Computed values

Task: estimate the PBEsol result for Ir4CoCu4Al7 (Cmm2).
Answer: net moment 0.1 μB/atom